| crystal | symmetry | method | remark | total magnetic moment per atom [μB/atom] |
|---|---|---|---|---|
| Ag₂Au₃ | P4/m | r²SCAN | - | 0.00 |
| LaSc₁₅In₁₆O₄₈ | R3 | r²SCANh | - | 0.00 |
| TiRh₃Zn₂ | Cmmm | r²SCAN+rVV10 | - | 0.00 |
| LaRh3 | P63/mmc | r²SCAN | - | 0.00 |
| Ag8Mg16Al7AsTe32 | I-42m | HSEsol | - | 0.00 |
| Ag₃Zn₄F₁₂ | Im-3 | r²SCAN+rVV10 | the magnetic order is undecided | 0.05 |
| Mg₂ZnO₃ | Immm | r²SCAN+rVV10 | - | 0.00 |
| SrMgAg | Pnma | r²SCAN | - | 0.00 |